| Compound | Symmetry | Case | Theory | Remark | C$_Q$(⁴⁷Ti) [MHz] |
|---|---|---|---|---|---|
| anatase TiO2 | I41/amd | vanadium (V, which isn't a vacancy) on Ti's site, charge 0, spin 1/2, about Cs symmetry, nucleus: Ti with 6 O at 1.90 to 1.99 Å, 3.77 Å from the atom with the most spin, mean of 2 alike | r²SCAN on HSE06 geometries | not checked against measurements | 7.23 |